First-principles data

Cu2CdGeSe2Te2 (space group Fmm2) | HSE06 (remark: doubtful: it includes the strain energy of another functional's geometry) | ΔE_f -0.37 eV atom⁻¹
monoclinic Cu₂NiO₄Pb (space group P2/m, no. 10) | r²SCAN (remark: not the ground state) | ΔE_f -0.85 eV atom⁻¹
monoclinic AsNbP (space group C2/m, no. 12) | revTPSS (remark: doubtful: it includes the strain energy of another functional's geometry) | ΔE_f -0.65 eV atom⁻¹
B2 RuV (space group Pm3̄m, no. 221) | RPA@PBEsol (remark: doubtful: it includes the strain energy of another functional's geometry) | ΔE_f -0.27 eV atom⁻¹
orthorhombic B₂Co₃Fe (space group Fmm2, no. 42) | PBEsol | ΔE_f -0.32 eV atom⁻¹
trigonal ordered Cd₀.₂₅Zn₀.₇₅S₀.₇₅Te₀.₂₅ (space group P3m1, no. 156) | r²SCAN+rVV10 | ΔE_f -0.79 eV atom⁻¹
Heusler NbCo2Al (space group Fm-3m) | HSE06 | ΔE_f -0.54 eV atom⁻¹
orthorhombic AsBiFr₄N₄ (space group Fmm2, no. 42) | PBEsol | ΔE_f -0.02 eV atom⁻¹
rhombohedral Ga₂SeY₂ (space group R3̄m, no. 166) | TM | ΔE_f -1.26 eV atom⁻¹
Sr2GaSi3 (space group Pmm2) | HSE06 | ΔE_f -0.38 eV atom⁻¹
tetragonal ordered Ca₃Mg₀.₅Cd₁.₅In (space group I4mm, no. 107) | PBEsol | ΔE_f -0.37 eV atom⁻¹
CsRbThGeS4 (space group P2/m) | r²SCAN+SOC | ΔE_f -1.48 eV atom⁻¹
rhombohedral AsBi₃Ga₄ (space group R3m, no. 160) | PBEsol | ΔE_f 0.01 eV atom⁻¹
BaHgS2 (space group R-3m) | r²SCAN | ΔE_f -1.31 eV atom⁻¹
rhombohedral ordered In₀.₆Ga₀.₄P₀.₄Sb₀.₆ (space group R3m, no. 160) | optB88-vdW (remark: doubtful: it includes the strain energy of another functional's geometry) | ΔE_f -0.09 eV atom⁻¹
Ga3Al3P2Bi4 (space group P3m1) | r²SCAN | ΔE_f -0.09 eV atom⁻¹
Sc2ZrS4 (space group Cmmm) | WC | ΔE_f -2.04 eV atom⁻¹
trigonal La₃LuO₆ (space group P3m1, no. 156) | vdW-DF2 (remark: doubtful: it includes the strain energy of another functional's geometry) | ΔE_f -3.76 eV atom⁻¹
orthorhombic ordered FrMnBr₀.₅Cl₂.₅ (space group Amm2, no. 38) | PBEsol (remark: not the ground state) | ΔE_f -1.46 eV atom⁻¹
monoclinic Mo₂O₈Zr (space group C2/m, no. 12) | LDA (remark: doubtful: it includes the strain energy of another functional's geometry) | ΔE_f -2.63 eV atom⁻¹
orthorhombic Al₂CuGa (space group Cmcm, no. 63) | PBEsol | ΔE_f -0.07 eV atom⁻¹
CaIr2Al3 (space group P4/mmm) | RPA@r²SCAN | ΔE_f -0.67 eV atom⁻¹
tetragonal AlHg₂NaS₄ (space group I4̄2m, no. 121) | HSE06 | ΔE_f -0.80 eV atom⁻¹
triclinic Ba₄Se₃Sr₂Te₃ (space group P1̄, no. 2) | optB88-vdW (remark: doubtful: it includes the strain energy of another functional's geometry) | ΔE_f -2.00 eV atom⁻¹